First-principles data

Ir₄Rh₅Ta₄ [I4/m]
functional: r2SCAN
E_form: -0.59 eV per atom

TcICl3 [Cc]
functional: r²SCAN+rVV10
E_form: -0.82 eV per atom

Ir₂Ni₃ [R3̄m]
functional: r2SCAN
E_form: 0.04 eV per atom

CaCu2Ge2 [P4/nmm]
functional: r2SCAN
E_form: -0.37 eV per atom

Np₂TlRb₂O₇ [P1̄]
functional: r²SCAN+U
E_form: -2.57 eV per atom

Ca6IrPt [P-31c]
functional: r2SCAN
E_form: -0.44 eV per atom

MnCuSrSe₃ [Cmcm]
functional: r2SCAN
E_form: -1.11 eV per atom

YAm4N5 [I4/m]
functional: r2SCAN
E_form: -1.41 eV per atom